Computed values

* tantalum molybdenum sulfide (TaMoS$_4$) (Pc), two-dimensional structure, 2 ML: rVV10 E$_{vac}$ − E$_F$ 6.12 eV
* RbAgBr3 (I4/m): TM electronic density of states near the Fermi level (within about 0.4 eV) 0.246 states/eV per atom